Calculated properties

Within HSEsol+SOC, BaIrNiAs2 (I-4m2) is found to have a V/N of 20.0 A^3/atom.
Within r²SCAN, AlB2-type ScZn2 is found to have a V/N of 17.1 A^3/atom.